r2SCAN+rVV10 run on Hf₂NS₂ (R3̄m, no. 166) finished: magnetic moment = 0.00 μB per atom
r²SCAN run on CsAlTiO4 (F-43m) finished: theoretical smallest valence-to-conduction band separation at the same k-point = 5.15 eV